{"formula": "bare Mo(110)", "case": "surface Mo atom (bonded to 10 Mo, and to C of the adsorbate; level with the adsorbate-free surface's top heavy atom; one of 3 alike) beside intact adsorbed Mo(C6H6)2, coverage 0.89 per nm²", "xc": "RPBE ΔSCF on r²SCAN+rVV10 geometries", "remark": "its lab check passed, but had no case like this; partly dissociated, with a bond stretched by over 18%", "Mo 3d5/2 core-level binding energy (CLBE, Fermi-level reference, aligned to one measured peak) [eV]": 227.76, "Mo 3d5/2 relative binding energy (substrate line set to zero) [eV]": -0.14}